Calculated properties

1. m-HfO2(-111) with surface hydroxyls present as bridging OH (2.3 nm⁻²) and terminal OH (2.3 nm⁻²), reaction Hf(NMe2)4 → Hf(NMe2)3* + NMe2* (Hf(NMe2)4 = tetrakis(dimethylamido)hafnium) at a full inhibitor layer of aniline (bound by aniline + OH* → C6H6N* + H2O; 4.6 per nm²), less one molecule per cell,, 1.31 nm² cell: HSE06-D3(BJ)//r2SCAN+rVV10 (remark: not checked against measurements; from a constrained structure, not a true saddle) saddle-point energy relative to the isolated reactants 3.35 eV, transition-state energy relative to the adsorbed state 4.16 eV, transition-state destabilization by the inhibitor (positive if raised), inhibited minus uninhibited surface at their respective best sites 5.71 eV
2. bare tungsten(110), isopropoxodimethylaluminium adsorbed on a full inhibitor layer of butanethiol (bound by BuSH → C4H9S* + ½ H2; 6.1 per nm²), less one molecule per cell,, 1.48 nm² cell, gas at 10 Pa: transition-state theory on r2SCAN+rVV10 (remark: not checked against measurements; the reference layer relaxed to a lower form; with estimated vibrations) log10(equilibrium coverage) of the molecularly adsorbed species at 250 °C, as a fraction of sites and with reactions neglected -8.8
3. bare TiN(100) slab, Mo(CO)6 adsorbed on a full inhibitor layer of benzenethiol (bound by PhSH → C6H5S* + ½ H2; 2.8 per nm²), less one molecule per cell,, 1.78 nm² cell: rev-vdW-DF2//r2SCAN+rVV10 (remark: not checked against measurements; its electronic state is in doubt) non-dissociative adsorption energy (negative if bound) -0.78 eV
4. methylated amorphous SiO2 (a model of SiOCH), with 2.8 Si-CH3 and 1.4 OH per nm², tricarbonyl(trimethylenemethane)ruthenium adsorbed on a full inhibitor layer of (3-aminopropyl)triethoxysilane (bound by APTES + H* → SiC7H18NO2* + C2H6O; 0.7 per nm²), 1.45 nm² cell: optB88-vdW//r2SCAN+rVV10 (remark: not checked against measurements; one patch of a glass that a learned potential made; the slab may have a lower form) non-dissociative adsorption energy (negative if bound) -0.88 eV
5. bare ruthenium(10-10), inhibitor layer of aniline (bound by aniline → C6H6N* + ½ H2), 0.92 nm² cell, 1.1 molecules per nm²: r2SCAN+rVV10 (remark: this form may be reached only by further steps) mean surface-adsorbate N-Ru bond length 2.12 angstrom, mean surface-adsorbate C-Ru bond length 2.19 angstrom, mean net Bader charge of the largest adsorbed fragment per molecule -0.75 e, change in the surface-normal dipole moment per cell compared with the uninhibited surface, positive if its positive end is on the vacuum side 0.53 e Å
6. bare copper(110), MoCl5 adsorbed, 1.08 nm² cell: rev-vdW-DF2//r2SCAN+rVV10 (remark: this method missed its lab check on desorption) non-dissociative adsorption energy (negative if bound) -3.84 eV